First-principles data

When indium on the phosphorus site in indium monophosphide (charge +1, spin 3/2, about Td symmetry, nucleus: In with 3 P at 2.54 Å and 1 In at 2.84 Å, 2.84 Å from the atom with the most spin, mean of 4 alike) is calculated with hybrid DFT (HSE06) (remark: the isotropic part lacks core polarization), the isotropic part of the ¹¹⁵In hyperfine interaction is 107 MHz and the ¹¹⁵In anisotropic HF coupling A_aniso (A∥ = A_iso + 2A_aniso) is 34.6 MHz.